## zinc-blende GaAs (F-43m), Ni on Ga's site, net spin 3 μB at charge 0 and 2 μB at charge -1
HSE06 results
transition level above valence band (0/-1): 0.11 eV
transition level below conduction band (0/-1): 1.24 eV
experiment: GaAs (F-43m): defect level above the valence band = 0.21 eV (for Ni, acceptor, deep), defect level above the valence band = 0.38 eV (for Ni, 200 to 300 K, acceptor, electrical)

## germanium, C_i defect, global-minimum configuration found for each charge state
HSE06 results
remark: the spin is unsure
transition level above valence band (+1/0): 0.29 eV
pressure coefficient of the transition level's height above the valence band (+1/0): -11 meV/GPa
pressure coefficient of the transition level's depth below the conduction band (+1/0): 62 meV/GPa

## monoclinic hafnium(IV) oxide, N_O-H_i complex, at the O site with 3 Hf neighbors (average distance 2.08 Å), spin moment 1 μB in the +3 charge state and 0 μB in the +2 charge state, with the +3 charge state in a metastable structure
HISS results
remark: it has rearranged away from the named sites; one charge is never the lowest (negative U); the pair isn't bound at some charges; the host itself traps this carrier about as well; this method missed its lab check
transition level above valence band (+3/+2): 0.97 eV
transition level below conduction band (+3/+2): 5.61 eV

## ScAl7N8 (Cm), Ni on Al's site, an ordered alloy, on the 2a site with 4 N neighbours at a mean 1.91 Å
HSE06 results
remark: less sure for a partly filled d or f shell; a charge may not be stable; the carriers may be the host's own; the host's gap may be too narrow; this method missed its lab check
transition level above valence band (+3/+1): 0.15 eV
transition level below conduction band (+3/+1): 5.23 eV

## intralayer Fe interstitial in free-standing monolayer 2H-MoSe2
r2SCAN+rVV10+SOC results
remark: the same atoms are lower as another defect; such values missed their lab check
transition level above valence band (+1/0): 0.67 eV
transition level below conduction band (+1/0): 0.80 eV
transition level relative to the vacuum level (+1/0): -4.81 eV
transition level above valence band (0/-1): 1.20 eV
transition level below conduction band (0/-1): 0.26 eV
transition level relative to the vacuum level (0/-1): -4.28 eV

## elemental silicon, Zn_Si-Li_i complex, total spin moment of 1 μB in the 0 charge state and 0 μB in the -1 charge state
HSE06 results
transition level above valence band (0/-1): 0.24 eV
transition level below conduction band (0/-1): 0.90 eV

## interstitial O in a-InGaZnO4 cooled at a rate of 3 K ps⁻¹, peroxo site, q = 0 geometry: d(O–Ga) = 1.92 Å, d(O–In) = 2.22 Å, d(O′–Ga) = 1.94 Å, d(O′–In) = 2.14 Å
HSE06 results
remark: a learned potential made the glass; not checked against measurements, and a related check on crystals missed; one site in one model
transition level above valence band (0/-2): 1.94 eV

## B-ditantalum pentoxide, Sn_Ta defect
r2SCAN with HSE06 band edges results
remark: the host's gap is unsure; the carriers probably lie mostly on the host's atoms; this method missed its lab check
transition level above valence band (0/-1): 0.93 eV
transition level below conduction band (0/-1): 3.81 eV

## free-standing 2H-MoTe2 monolayer containing Ta_Mo beside V_Te
r2SCAN+rVV10 results
remark: the carrier is lower when delocalised; such values missed their lab check
transition level above valence band (+1/0): -0.25 eV
transition level below conduction band (+1/0): 1.42 eV
transition level relative to the vacuum level (+1/0): -5.32 eV

## vacancy of S beside a vacancy of S across the layer in free-standing monolayer 2H-MoS2
r2SCAN+rVV10 results
remark: such values missed their lab check
transition level above valence band (+1/0): -0.32 eV
transition level below conduction band (+1/0): 2.09 eV
transition level relative to the vacuum level (+1/0): -6.48 eV
transition level above valence band (0/-1): 1.51 eV
transition level below conduction band (0/-1): 0.25 eV
transition level relative to the vacuum level (0/-1): -4.65 eV

## GeSi3 (P-4m2), interstitial Ni, an ordered alloy
DD-RSH-CAM results
remark: a lower state may be missing; less sure for a partly filled d or f shell; this method missed its lab check
transition level above valence band (+1/0): 0.84 eV
transition level below conduction band (+1/0): 0.05 eV

## cubic calcium difluoride, W_Ca defect
HSE06 results
remark: spin-orbit coupling matters here, and is left out; less sure for a partly filled d or f shell; the carriers may be the host's own; a charge may not be stable; the host's gap may be too narrow
transition level above valence band (+4/+3): 1.70 eV
transition level below conduction band (+4/+3): 7.74 eV

## 4H-SiC (P63mc), Au on Si's site, on the hexagonal site of Si, net spin 1 μB at charge -2 and 0 μB at charge -3
HSE06 results
transition level above valence band (-2/-3): 2.67 eV
transition level below conduction band (-2/-3): 0.48 eV

## boron nitride (#216), Ti_B defect
DD-RSH-CAM results
remark: less sure for a partly filled d or f shell; this method missed its lab check
transition level above valence band (+1/0): 3.61 eV
transition level below conduction band (+1/0): 2.93 eV
transition level above valence band (0/-1): 5.85 eV
transition level below conduction band (0/-1): 0.69 eV

## hawleyite (cadmium monosulfide), Y_Cd defect
DD-RSH-CAM + a hydrogenic model with r2SCAN's band mass results
remark: this method missed its lab check
transition level above valence band (+1/0): 2.65 eV
transition level below conduction band (+1/0): 0.03 eV

## alpha-quartz silicon(IV) oxide, P_i defect
DD-RSH-CAM results
remark: a lower state may be missing; the host's gap may be too wide; this method missed its lab check
transition level above valence band (+3/+2): 3.68 eV
transition level below conduction band (+3/+2): 7.25 eV
transition level above valence band (+2/+1): 4.76 eV
transition level below conduction band (+2/+1): 6.16 eV
transition level above valence band (+1/0): 5.58 eV
transition level below conduction band (+1/0): 5.35 eV

## tungstenite (tungsten(IV) sulfide) (#194), Ge_S defect
G0W0@r2SCAN + r2SCAN+rVV10 relaxation energies results
remark: not converged with the cell's size; not checked against measurements
transition level above valence band (-1/-2): 1.16 eV

## W on Se's site beside a vacancy of Se across the layer in free-standing monolayer 2H-WSe2
dielectric-dependent range-separated hybrid r2SCAN results
remark: such values missed their lab check
transition level above valence band (+2/+1): -0.20 eV
transition level below conduction band (+2/+1): 2.78 eV
transition level relative to the vacuum level (+2/+1): -5.97 eV
transition level above valence band (+1/0): 0.66 eV
transition level below conduction band (+1/0): 1.92 eV
transition level relative to the vacuum level (+1/0): -5.11 eV

## cubic diamond (carbon), Zn_C defect, global-minimum configuration found for each charge state
HSE06 results
transition level above valence band (-1/-2): 3.03 eV
pressure coefficient of the transition level's height above the valence band (-1/-2): 2 meV/GPa
pressure coefficient of the transition level's depth below the conduction band (-1/-2): 3 meV/GPa

## ferroelectric lithium metaniobate (#161), Zn_i defect
HSE06 results
remark: a lower state may be missing; the host's gap is unsure; the guest may have taken a host atom's site; this method missed its lab check
transition level above valence band (+2/+1): 4.56 eV
transition level below conduction band (+2/+1): 0.67 eV

## α-aluminum(III) oxide (#167), N_O-Cu_i complex, global-minimum configuration found for each charge state
DD-r2SCAN results
remark: not checked against measurements
transition level above valence band (+2/+1): 2.60 eV
pressure coefficient of the transition level's height above the valence band (+2/+1): -7 meV/GPa
pressure coefficient of the transition level's depth below the conduction band (+2/+1): 57 meV/GPa

## β-trisilicon tetranitride (#176), B_i defect
r2SCAN with HSE06 band edges results
remark: a lower state may be missing; the guest may have taken a host atom's site; the host's gap may be too narrow
transition level above valence band (+2/+1): 1.72 eV
transition level below conduction band (+2/+1): 4.05 eV
transition level above valence band (+1/0): 3.46 eV
transition level below conduction band (+1/0): 2.31 eV

## HfZrO4 (Cmmm), B on O's site, on the 4j site with 2 Hf + 1 Zr neighbours at a mean 2.10 Å
DD-RSH-CAM results
remark: a charge may not be stable
transition level above valence band (+4/+3): 4.04 eV
transition level below conduction band (+4/+3): 2.41 eV

## monoclinic zirconium(IV) oxide, Rh_Zr defect, total spin moment of 3 μB in the +2 charge state and 2 μB in the +1 charge state
HISS results
remark: the same atoms are lower as another defect; the host itself traps this carrier about as well; this method missed its lab check
transition level above valence band (+2/+1): 0.91 eV
transition level below conduction band (+2/+1): 5.22 eV

## Co_i in amorphous HfO2, mean over the most stable site of each cell
r2SCAN results
remark: not checked against measurements; a learned potential made the glass
transition level above valence band (+3/+2): 0.98 eV
transition level above valence band (+2/+1): 2.49 eV
transition level above valence band (+1/0): 3.32 eV
transition level above valence band (0/-1): 3.47 eV

## zincblende GeSi (#216), W_i defect
HSE06 results
remark: a lower state may be missing; spin-orbit coupling matters here, and is left out; less sure for a partly filled d or f shell; this method missed its lab check
transition level above valence band (+1/0): 0.31 eV
transition level below conduction band (+1/0): 0.78 eV

## O interstitial in 1:4:1 (In:Ga:Zn) amorphous In-Ga-Zn oxide, at a site where it rests at charge 0 as a peroxide ion, with O bonded to Ga at 1.89 Å, In at 2.11 Å, and O bonded to Ga at 1.94 Å, Zn at 2.10 Å
HSE06 results
remark: a learned potential made the glass; not checked against measurements, and a related check on crystals missed; one site in one model
transition level above valence band (0/-2): 1.67 eV

## monoclinic gallium sesquioxide, V_O-V_O complex, O sites with 3 Ga ligands, mean bond length 1.91 Å, and 3 Ga ligands, mean bond length 1.87 Å, net spin moment 1 μB when the charge is +3 and 0 μB when it is +2, metastable geometry at charge +3
DD-r2SCAN results
remark: one charge is never the lowest (negative U); the pair isn't bound at some charges
transition level above valence band (+3/+2): 1.57 eV
transition level below conduction band (+3/+2): 3.97 eV

## Ga on S's site in free-standing monolayer GaS
rev-vdW-DF2 results
remark: such values missed their lab check
transition level above valence band (0/-1): 1.36 eV
transition level below conduction band (0/-1): 1.07 eV
transition level relative to the vacuum level (0/-1): -5.09 eV
transition level above valence band (-1/-2): 3.21 eV
transition level below conduction band (-1/-2): -0.78 eV
transition level relative to the vacuum level (-1/-2): -3.24 eV

## wurtzite cadmium(II) selenide (#186), Zn_i defect
HSE06 + a hydrogenic model with r2SCAN's band mass results
remark: a lower state may be missing; spin-orbit coupling matters here, and is left out; this method missed its lab check
transition level above valence band (+1/0): 1.57 eV
transition level below conduction band (+1/0): 0.02 eV

## an extra Rh atom in amorphous Al2O3, mean over cells' lowest sites
PBEsol on r2SCAN geometries results
remark: not checked against measurements; a learned potential made the glass; this method may prefer other sites
transition level above valence band (+2/+1): 1.14 eV
transition level above valence band (+1/-1): 2.29 eV

## zincblende GaP (F$\bar{4}$3m, #216), Tc atom occupying a Ga lattice site, net spin 1 μB at charge +1 and 0 μB at charge 0
HISS results
remark: this method missed its lab check
transition level above valence band (+1/0): 0.35 eV
transition level below conduction band (+1/0): 2.19 eV